monoclinic hafnium oxide, Al(Hf)–Al(Hf), overall spin moment 1 μB when the defect charge is -1, 0 μB when it is -2, metastable arrangement when it is -2 by DD-r2SCAN (remark: one charge is never the lowest (negative U); such values missed their lab check) → vertical emission energy for radiative capture of an electron by the defect in charge state -1 2.76 eV, E_abs for electron photoemission to the conduction band from q = -2 (vertical) 6.10 eV
corundum (alumina), N(O)–V(O), overall spin moment 1 μB when the defect charge is +2, 0 μB when it is +1, metastable arrangement when it is +2 by r2SCAN (remark: such energies were too low in their lab check) → vertical emission energy for radiative capture of an electron by the defect in charge state +2 4.70 eV, vertical photoionisation energy for hole release from charge state +2 2.45 eV